{"formula": "hydroxylated monoclinic HfO2(-111), with 2.3 terminal OH and 2.3 bridging OH per nm²", "case": "surface Hf atom (bonded to 6 O, and to N of the adsorbate; 1.8 Å below the adsorbate-free surface's top heavy atom; one of 2 alike) beside the adsorbed product of the step O-H* + Zr(NMe2)4 → O-Zr(NMe2)3* + HNMe2, coverage 0.76 per nm²", "xc": "r2SCAN ΔSCF on r2SCAN+rVV10 geometries", "remark": "its lab check passed, but had no case like this; the product may have lower forms; less sure for a transition metal in a compound", "Hf 4f7/2 binding energy shift relative to the substrate peak [eV]": -0.04, "Hf 4f7/2 XPS shift due to initial-state effects, measured from the substrate's own peak [eV]": -0.01, "final-state contribution to the Hf 4f7/2 core-level shift relative to the substrate peak [eV]": -0.03}